First-principles data

Formula  Space group  Method  Result
Ti₆LiZn₂Sn₃  C2/m  DFT-PBEsol  mean bond length at the Zn site for 12-fold coordination 2.870 Å; mean bond length at the Li site for 12-fold coordination 2.871 Å
Y₃Zn₂CdIn₆  C2/m  DFT-r2SCAN  mean bond length at the Zn site for 12-fold coordination 3.181 Å; mean bond length at the Cd site for 12-fold coordination 3.202 Å
V₄AlZn₅  P1  DFT-PBEsol  mean bond length at the Zn site for 12-fold coordination 2.685 Å